Simulation summary

Q: What does r2SCAN give for Sr₂CuIn (#38)?
A: The ⟨q_Bader⟩(Sr) is 1.27 e, the ⟨q_Bader⟩(Cu) is -1.18 e and the ⟨q_Bader⟩(In) is -1.35 e.

Q: What does r2SCAN give for Ca2IrAgN (P4/mmm)?
A: The optical absorption per unit volume of a small spherical particle in water between 400 and 700 nm is 23 μm²/μm³ and the optical absorption per unit volume of a small spherical particle in water between 700 and 1350 nm is 7.0 μm²/μm³.

Q: What does r2SCAN give for Y2Zn3Si (Pmm2)?
A: The reflectivity for light of wavelength 450 nm is 31 %, the reflectivity for light of wavelength 550 nm is 42 %, the reflectivity for light of wavelength 633 nm is 53 % and the reflectivity for light of wavelength 650 nm is 54 %.

Q: What does r2SCAN give for Ni₆In₂AlSn₃ (#25)?
A: The interband part of Im ε(ω) at a photon energy of 0.5 eV is 43, the interband part of Im ε(ω) at a photon energy of 0.75 eV is 35, the interband part of Im ε(ω) at a photon energy of 1 eV is 29, the interband part of Im ε(ω) at a photon energy of 1.25 eV is 32, the interband part of Im ε(ω) at a photon energy of 1.5 eV is 24 and the interband part of Im ε(ω) at a photon energy of 2 eV is 11.

Q: What does r2SCAN+U give for Li₃Cr₃TiO₈ (#166)?
A: The in-plane (ab) electron effective mass is 2.8 m_e and the effective mass of electrons along the crystallographic c axis is 9.8 m_e.

Q: What does r2SCAN+rVV10 shifted to the HSE06 gap give for C₁₅H₁₀Cl₂N₂O₂ (#2)?
A: The calculated absorption onset energy minus bandgap is 0.00 eV, the photon energy at which the direct absorption coefficient reaches 10 μm⁻¹ is 2.80 eV, the α_direct at λ = 589 nm is 0.00 per μm and the η_max of an ideal 0.5 μm thick solar cell (direct transitions only) is 7.0 %.

Q: What does r2SCAN give for Ho₃Co₁₁B₄ (#191)?
A: The theoretical density is 9.39 g/cm³.

Task: estimate the r2SCAN+U+rVV10 result for Tl₂InCrBr₆ (#14).
Answer: occupation n_3d per Cr atom 4.6, normalized first moment of the occupied Cr 3d projected density of states about the VBM -3.08 eV, occupation n_4p per Br atom 5.4 and normalized first moment of the occupied Br 4p projected density of states about the VBM -2.89 eV